- hexagonal Pa2CuSi3 (P-6m2, no. 187): PBEsol, Reuss's bound at 300 K Reuss-averaged bulk modulus at room temperature (PBEsol) 137 GPa
- tetragonal Bi2OS2 (P4/nmm, no. 129): rev-vdW-DF2 formation enthalpy -0.8 eV per atom
- hexagonal cesium magnesium triiodide (P63/mmc, no. 194): r2SCAN meta-GGA maximum phonon frequency ω_max at the Gamma point (no NAC) 267 1/cm, frequency ω of the phonon with the highest Raman intensity 114 1/cm, scattering efficiency S of the strongest band at Raman shifts above 50 cm⁻¹ 234.5 10⁻⁹ per cm and steradian, combined scattering efficiency of all Raman peaks above 50 cm⁻¹ (longitudinal optical phonons omitted) 363.5 10⁻⁹ per cm and steradian, area of the most intense Raman band as a percentage of the total spectral area 64 %
- trigonal TiMoRe (P-3m1, no. 164): r²SCAN, from the optical spectrum free-carrier plasma frequency ωp 6.16 eV